RPBE//rev-vdW-DF2 gives Mo(CH<sub>3</sub>)F<sub>4</sub>* + H* -> MoF<sub>4</sub>* + CH<sub>4</sub>* on Mo (110) (remark: this method puts whole depositions too far uphill) a reaction energy for separately adsorbed reactants and products of -0.36 eV.